DFT results

Formula  Symmetry  Functional  Imaginary part of the interband dielectric function at 3 eV  Imaginary part of the interband dielectric function at 5 eV
Rh4 Ti1 Zn3  P4/mmm  r2SCAN  22  7.8
Mg3 Sn2 Sr1  C2/m  r2SCAN  19  3.6